RPBE predicts that diffusion of the interstitial Cu along the Σ5 (210)[001] symmetric tilt grain boundary in rock-salt ZrN (remark: not checked against measurements) has an E_segr vs the same defect in bulk ZrN (<0 = bound) of -7.11 eV.

LAK on r2SCAN geometries gives a Zn atom (bonded to 4 O; 3.17 Å from the defect) at an O vacancy (charge 0; the missing O was bonded to 1 Ga and 3 Zn; nearest metals Zn at 1.2 Å, Ga at 1.4 Å, Zn at 3.0 Å, Zn at 3.2 Å and Ga at 3.2 Å) in a-In–Ga–Zn–O with cation ratio In:Ga:Zn = 1:3:2 (remark: such values missed their lab check; a learned potential made the glass; includes a lasting rearrangement of the glass) an electric quadrupole interaction constant C_Q(⁶⁷Zn) of 23.3 MHz.